Ca1 Sb3 in #12, Va_Sb^× center (5-fold site), Sb-rich case, periodic cell with 32 atoms / DFT-PBEsol / defect formation enthalpy ΔH_f 0.88 eV